Calculated properties

At the rev-vdW-DF2 on r2SCAN+rVV10 geometries level, the reaction Si-N + H2O → Si-OH + H-N of one molecule with one Si-N bond in a-Si₄O₅N₂ (at one 1.75 Å bond picked for a low transition state, with the attacked Si bonded to 2 O and 2 N, and the leaving N to 3 Si at angles of 115° and 129° to the bond) (remark: barely checked against measurements; a learned potential made the glass; probably about 0.2 eV too low, to judge by coupled cluster on molecules; the attacked bond doesn't fully break) shows a transition-state energy relative to the gas-phase molecule and pristine glass of 0.03 eV and an energy barrier relative to the most stable pre-reaction complex at the bond of 0.62 eV.
At the DD-RSH-CAM level, a phosphorus substitutional on oxygen (P_{O}) in monoclinic gallium(III) oxide (on the 4i site with 3 Ga neighbours at a mean 1.87 Å) (remark: a further charge may be stable; this method missed its lab check) shows a most positive thermodynamically stable charge state of 5 e and a minimum stable charge state of -1 e.
At the r2SCAN ΔSCF on HSE06 geometries level, an O atom (bonded to 2 Si at 1.62 to 1.63 Å with an angle of 137°; 5.7 Å into the amorphous SiO2 from the interface) in a stack of SiO2 on relaxed Si0.25Ge0.75(001) (remark: atoms' shifts narrowly missed their lab check; one small model of the interface; the alloy is an ordered stand-in) shows an O 1s core-level shift with respect to the mean binding energy in the a-SiO₂ interior of 0.00 eV.
According to harmonic transition-state theory on rev-vdW-DF2, *CH₃NC → *CH₂NC + *H over Cu(111) (remark: this method missed its lab check on barriers) has a log10 of the forward rate constant in s⁻¹ at 200 °C of -1.5, a log10 of the forward rate constant in s⁻¹ at 300 °C of 0.9, a log10 of the forward rate constant in s⁻¹ at 400 °C of 2.6 and a log10 of the site-normalized backward rate constant in s⁻¹ at unit coverages, 300 °C of 7.4.
At the rev-vdW-DF2//r2SCAN+rVV10 level, MoOCl4 adsorbed on a full inhibitor layer of acetylacetone (enol) (bound by Hacac + OH* → C5H7O2* + H2O; 3.6 per nm²), less one molecule per cell, on amorphous Al2O3 with 7.2 OH per nm² (1.11 nm² cell) (remark: not checked against measurements; a better pose may have been missed; one patch of a glass that a learned potential made; the slab has a lower form) shows an E_ads of the molecule (negative = bound) of -0.66 eV.
According to ωB97M-V/SMD//B3LYP-D4, the aqueous cleavage of the Si-Si bond of SiH(SiH3)2-SiH3 (a cluster model of silicon) by two HF (3 further explicit waters, etchant at 1 mol/L, its parts already together, associative path) (remark: this method missed its lab check) has a largest free energy barrier at 25 °C measured from the reactants or any preceding minimum of 133.0 kJ/mol and a base-10 logarithm of the per-bond Eyring rate in s⁻¹ at 25 °C and a pre-associated etchant concentration of 1 mol L⁻¹ of -10.5.
At the HSE06 on r2SCAN+rVV10 geometries level, wurtzite AlN doped with 16.7% Lu on the cation sites ((0001) film at -2% biaxial strain, one quasi-random Al40Lu8N48 cell) (remark: this method missed its lab check) shows a calculated electronic band gap (counting any defect levels) of 5.04 eV.
According to ωB97M-V//ωB97X-D3(BJ), gaseous MoBr(CO)2⁻ (anion of: bromodicarbonylmolybdenum) has a ground-state spin multiplicity (2S + 1) of 3.
According to ωB97M-V without VV10//ωB97X-D3(BJ), gaseous Ir(MeCp)(CO) (name: carbonyl(methylcyclopentadienyl)iridium) (remark: a ground state's spin is unsure) has a dipole moment of 3.27 D.
According to DD-RSH-CAM, F on O's site in ferroelectric LiTaO3 in R3c (remark: this method missed its lab check on levels) has an emission linewidth at 300 K for hole capture by the 0 charge state of 0.76 eV.
According to RPBE//rev-vdW-DF2, the reaction HF* → F* + H* on Si-terminated NiSi2(111) has a forward activation barrier from the adsorbed reactant of 0.65 eV and a TS energy vs. gas-phase reactant of 0.59 eV.
At the ωB97M-V//ωB97X-D3(BJ) level, a reaction intermediate of Rh(CH₂CHCH₂)₃ + BCl₃ → Rh(CH₂CHCH₂)₂Cl + BCl₂CH₂CHCH₂ (ligand exchange, gas phase) (singlet, with both the old and the new bonds) (remark: not checked against measurements) shows a relative enthalpy at 298 K (vs. separated reactants) of -99.0 kJ/mol.
According to DFT (r2SCAN), wurtzite-type GaN doped with magnesium on 8.33% of the cation sites and oxygen on 8.33% of the anion sites (stress-free, one quasi-random Ga44Mg4N44O4 cell) (remark: the same calculation in r2SCAN+rVV10 missed its lab check) has an ε∞ (E ⊥ c) of 5.18 and an ε∞ (E ∥ c) of 5.32.
At the transition-state theory on HSE06-D3(BJ)//r2SCAN+rVV10 with a ωB97M-V cluster correction level, the etch step (*Si)2(*SiH)Si(CH3) + H2O(g) → (*Si)2Si(CH3)(OH) + *SiH2 (H2O breaking the Si-Si dimer bond) on Si(100)-2×1 with the dangling bond of every dimer atom saturated by one H (1.18 nm² cell) (remark: r2SCAN+rVV10 missed its lab check on barriers) shows a log10 of the elementary-step rate per free surface site in s⁻¹ from the gas at p = 1 Torr and T = 25 °C of -22.2, a log10 of the elementary-step rate per free surface site in s⁻¹ from the gas at p = 1 Torr and T = 250 °C of -11.8, a log10 of the elementary-step rate per free surface site in s⁻¹ from the gas at p = 1 Torr and T = 600 °C of -6.2, a log10(k/s⁻¹) for barrier crossing from the adsorbed state at 25 °C of -15.9 and a log10(k/s⁻¹) for barrier crossing from the adsorbed state at 250 °C of -4.7.
According to optB88-vdW//rev-vdW-DF2, the reaction Cu(hfac)(vtms)* → Cu(CF3C(O)CC(CF3)O)(vtms)* + H* on Al-terminated θ-CuAl2(001) precovered with 5.5 CH3 per nm² (1.83 nm² cell, hfac: hexafluoroacetylacetonate, vtms: vinyltrimethylsilane, SiC5H12) (remark: the same calculation in rev-vdW-DF2 missed its lab check on clean surfaces' barriers; the surface itself rearranges; the layer rearranges into a higher form than its reference, and a lower one may exist) has a TS energy vs. gas-phase reactant of -0.37 eV and a transition-state destabilisation relative to the clean surface, both energies referenced to the gas (positive = less stable) of 1.62 eV.
According to DD-PBE0, F on O's site in amorphous Ga-Zn oxide (Ga:Zn = 2:1) (at an O site originally bonded to Ga at 1.87 Å, Ga at 1.90 Å, Ga at 1.94 Å, Fermi level at the conduction band minimum, against ½F2 and ½O2) (remark: a learned potential made the glass; not checked against measurements; one site in one model) has a charged-state formation energy (q = +1) of 1.36 eV and a charged-state formation energy (q = -1) of 0.00 eV.